GaAl2Sb3 in #3, V(Ga)⁰ defect, supercell of 24 atoms
functional: DFT-r2SCAN
average outward breathing displacement of the defect's nearest neighbours: -0.092 Å
max. displacement of host atoms: 0.177 Å

ScRhNi4 in #216, Sc(Rh)⁰ defect, supercell of 24 atoms
functional: DFT-r2SCAN
average outward breathing displacement of the defect's nearest neighbours: 0.032 Å
max. displacement of host atoms: 0.135 Å

Sc3CuO in #63, V(O)⁰ defect, supercell of 30 atoms
functional: DFT-r2SCAN
average outward breathing displacement of the defect's nearest neighbours: 0.050 Å
max. displacement of host atoms: 0.069 Å

In2SnMoO8 in Cmmm, neutral Sn-on-In antisite, 24-atom cell
functional: DFT-r2SCAN
average outward breathing displacement of the defect's nearest neighbours: -0.071 Å
max. displacement of host atoms: 0.081 Å